Simulation summary

| formula | system | functional | remark | ΔBE(Zn 2p3/2) vs. the substrate peak [eV] | initial-state component of the Zn 2p3/2 binding energy shift with respect to the substrate line [eV] |
|---|---|---|---|---|---|
| (0001) face of wurtzite-structure ZnO after hydroxylation, carrying 5.6 OH bridges per nm² | surface Zn atom (bonded to 3 O, and to N of the adsorbate; 1.2 Å below the adsorbate-free surface's top heavy atom; one of 2 alike) beside the adsorbed product of the step O-H* + Sn(tBu)(NMe2)3 → O-Sn(tBu)(NMe2)2* + HNMe2, coverage 0.92 per nm² | r2SCAN ΔSCF on r2SCAN+rVV10 geometries | its lab check passed, but had no case like this; the slab has an unscreened polarization field; the slab's own field lowers the top's lines by roughly 0.2 eV against the substrate's; the product may have lower forms | 0.09 | 0.14 |